Simulation summary

Formula & Symmetry & Theory & Calculated band gap [eV] \\
\hline
cubic ZrFe$_{2}$Zn$_{20}$ & #227 & r2SCAN & 0.0 \\
trigonal ordered Hg$_{0.5}$Cd$_{0.5}$S & #156 & HSE06 & 1.2 \\